Simulation summary

formula  symmetry  system  method  remark  result
θ-TaN(0001), with a full layer of NH in the places of the next N  -  Ta atom (in Cl3H2NTa; bonded to N and 3 Cl, and to N of the surface) of the adsorbed product of the step N-TaCl4* + NH2 → N-TaCl3(NH2)* + Cl (earlier: TaCl5 binds at N-H and loses Cl as HCl), coverage 1.12 per nm²  r2SCAN+rVV10  an idealized termination; the product may have lower forms  length of the Ta–N bond 2.01 Å; distance from Ta to its nearest bonded Cl neighbour 2.38 Å; maximum Ta–Cl bond length 2.40 Å; interatomic distance of the Ta-N bond (adsorbate to substrate) 1.89 Å; vertical distance above the highest heavy atom of the adsorbate-free surface 2.1 Å
an N vacancy with added F near the interface of Al2SiO5 on GaN(0001)  -  1.5 Å into the GaN from interface 1, the Ga face, (0001), of GaN against Al2SiO5  HISS  one site in one model; the defect moves or rebonds away from this site; includes a wider rearrangement of the stack; not checked against measurements  fluorine binding energy (positive when bound, relative to the free atom) for a charge-conserving reaction at q = +2 4.33 eV; fluorine binding energy referenced to the free atom (Fermi energy at the GaN valence-band maximum, positive if favourable) 1.20 eV; Eb vs. free F atom (EF = Ev + Eg/2 in GaN, > 0 if bound) 3.23 eV
monoclinic HfO2  P21/c  Y–Al defect pair (Y_Hf–Al_Hf), charge -1, spin 1/2, about C1 symmetry, nucleus: Hf with 7 O at 2.03 to 2.28 Å, 3.71 Å from the atom with the most spin  DD-PBE0 on HSE06 geometries  this charge is never the stable one; the isotropic part lacks core polarization  ¹⁷⁷Hf isotropic hyperfine parameter a_iso -4.38 MHz; ¹⁷⁷Hf dipolar HFC A_dip (A∥ = A_iso + 2A_dip) 1.01 MHz
Al8SbAs7  F-43m  Hf on Al's site, an ordered alloy, on the 16e site with 4 As neighbours at a mean 2.48 Å  hybrid DFT (HSE06)  spin-orbit coupling matters here, and is left out; less sure for a partly filled d or f shell; this method missed its lab check  (0/+) CTL above the VBM 1.41 eV; (0/+) CTL below the CBM 0.26 eV